Calculations on C16H4F6P2Se2 (space group P-1) with HSE06+D3 yield a volume of 13 Å³ per atom. With r2SCAN, we obtain for InAl2B2As5 (space group R3m) a volume of 20 Å³ per atom. Calculations on LiMgFeO3 (space group Imm2) (+1.5% uniaxial strain along [001]) with rigid-ion Morse (force field) yield a volume of 9 Å³ per atom. With PBEsol, we obtain for TaRhGa (space group Pnma) a volume of 15 Å³ per atom.